Q: What does r²SCAN give for rhombohedral Bi3AsTe6 (space group R3m, #160)?
A: The shear modulus is 14 GPa and the Young's modulus is 34 GPa.

Task: estimate the r²SCAN result for orthorhombic La2SnO5 (space group Pnma, #62).
Answer: shear modulus 59 GPa and Young's modulus 156 GPa